Calculated properties

lithium barium bismuth chloride LiBaBiCl6 (space group P312)
functional: DFT (PBEsol)
bulk modulus: 24 GPa

Y2Ag2Mg3 intermetallic (space group C2/m)
functional: DFT (r2SCAN)
D(E) averaged from about 0.4 eV below to about 0.4 eV above EF: 0.612 states/eV per atom
Hill-averaged shear modulus GH: 26.32 GPa
Young's modulus E in the Hill approximation: 68.48 GPa
ν_VRH: 0.301
longitudinal wave velocity of the polycrystalline aggregate: 4.412 km s⁻¹
polycrystalline shear wave velocity: 2.355 km s⁻¹